DFT results

MgCu2SiSe3Te (Cm), (010) surface, 8.2 Å film / r2SCAN+SOC / surface energy σ: 0.53 J/m^2